Computed values

Formula  Symmetry  Theory  Formation enthalpy [eV atom⁻¹]
tetragonal HoH  P42/mmc  DFT-r2SCAN  -0.6